Formula & Case & Functional & Remark & Vertical ionization energy from occupied level 6 (counted from the HOMO, degenerate levels as one) [eV] & Vertical ionization energy from occupied level 7 (counted from the HOMO, degenerate levels as one) [eV] \\
\hline
gaseous GeH2(CO) & name: carbonyldihydridogermanium & G0W0@ωB97X-D3(BJ)//ωB97X-D3(BJ) & not checked against measurements & 20.3 & 36.3 \\
gaseous GeCl4 & name: germanium tetrachloride & G0W0@ωB97X-D3(BJ)//ωB97X-D3(BJ) & not checked against measurements & 25.7 & 27.2 \\